gaseous C2HCl3⁺, doublet, cation of: trichloroethylene; ωB97X-D3(BJ); Hirshfeld spin population on the CH group: 0.31; Hirshfeld spin population on the C atom that bears no H: 0.21